Computed values

The complex formed by a Cu interstitial and a Sr-for-Hf substitution (Cu_{i}–Sr_{Hf}) in monoclinic HfO2 (charge 0, spin 1/2, about C1 symmetry, nucleus: O with 1 Cu at 1.93 Å and 3 Hf at 2.12 to 2.21 Å, 1.93 Å from the atom with the most spin) was studied in DD-PBE0 on HSE06 geometries, where its ¹⁷O isotropic hyperfine coupling constant equals -40.2 MHz, its ¹⁷O anisotropic hfi parameter (A∥ − a)/2 equals -16.8 MHz and its ∫(ρ↑ − ρ↓) dV over the atom's Voronoi cell equals 0.093 electrons. Within PBEsol on HSE06 geometries, the complex formed by a Mg-for-Al substitution and a C-for-Al substitution (Mg_{Al}–C_{Al}) in α-Al2O3 (R-3c, #167) (charge +1, spin 1/2, about C1 symmetry, nucleus: O with 4 Al at 1.84 to 1.98 Å, 2.61 Å from the atom with the most spin) is found to have a ¹⁷O isotropic hyperfine coupling constant of -0.15 MHz, a ¹⁷O anisotropic hfi parameter (A∥ − a)/2 of -4.33 MHz, a ¹⁷O CQ of 1.99 MHz and a ∫(ρ↑ − ρ↓) dV over the atom's Voronoi cell of 0.024 electrons. A Cr-for-Zr substitution (Cr_{Zr}) in monoclinic ZrO2 (charge +1, spin 1/2, about C1 symmetry, nucleus: O with 1 Cr at 2.03 Å and 3 Zr at 2.18 to 2.55 Å, 2.03 Å from the atom with the most spin) was studied in DFT-HSE06, where its ¹⁷O isotropic hyperfine coupling constant equals 3.02 MHz, its ¹⁷O anisotropic hfi parameter (A∥ − a)/2 equals -5.76 MHz, its ¹⁷O CQ equals -3.75 MHz, its quadrupole asymmetry parameter equals 0.04, its ∫(ρ↑ − ρ↓) dV over the atom's Voronoi cell equals -0.007 electrons and its Ns↑ − Ns↓ in the atom's PAW sphere equals -0.001 electrons. Si on Hf's site next to interstitial H in HfZrO4 (Pc) (polar orthorhombic phase, Hf and Zr in alternate (001) planes, charge 0, spin 1/2, about C1 symmetry, nucleus: O with 1 H at 1.00 Å, 2 Zr at 2.17 to 2.29 Å and 1 Hf at 2.22 Å, 2.81 Å from the atom with the most spin) was studied in PBEsol on HSE06 geometries (remark: this charge is never the stable one), where its ¹⁷O isotropic hyperfine coupling constant equals -60.2 MHz, its ¹⁷O anisotropic hfi parameter (A∥ − a)/2 equals -13.9 MHz, its ¹⁷O CQ equals -5.04 MHz and its ∫(ρ↑ − ρ↓) dV over the atom's Voronoi cell equals 0.079 electrons. Within PBEsol on HSE06 geometries, the complex formed by a Li-for-Ga substitution and a Hf-for-Ga substitution (Li_{Ga}–Hf_{Ga}) in beta-Ga2O3 (charge +1, spin 1, on the Ga site with 4 O at a mean 1.84 Å and the Ga site with 6 O at a mean 2.00 Å, about C1 symmetry, nucleus: O with 2 Ga at 1.89 to 2.01 Å and 1 Li at 1.93 Å, 2.99 Å from the atom with the most spin) is found to have a ¹⁷O isotropic hyperfine coupling constant of -15.4 MHz, a ¹⁷O anisotropic hfi parameter (A∥ − a)/2 of -47.7 MHz, a ¹⁷O CQ of -7.95 MHz and a ∫(ρ↑ − ρ↓) dV over the atom's Voronoi cell of 0.639 electrons.